Calculated properties

compound	case	method	r(Ru-H) [Å]	smallest bonded Ru–Ru distance [Å]	maximum bond distance r_max(Ru–Ru) [Å]	d(Ru–C_ads) [Å]
Ru(0001) surface with a monolayer of hydrogen adsorbed at fcc hollow sites	surface Ru atom (bonded to 3 H and 9 Ru, and to C of the adsorbate; 0.5 Å above the adsorbate-free surface's top heavy atom) beside intact adsorbed CO, adsorbed at an areal density of 0.99/nm²	r²SCAN+rVV10	1.82	2.76	3.01	1.85